DFT results

| Compound | Symmetry | Case | Method | Remark | Hole mobility μp in the solar cell [cm² V⁻¹ s⁻¹] |
|---|---|---|---|---|---|
| Bi₂Mg₁₀Te₇ | C2, #5 | light: 520, lifetime: 1, gap: HSE06, bands: semilocal, hole mobility: 15 | a device simulation on DFT inputs | with an input set by hand | 15.0 |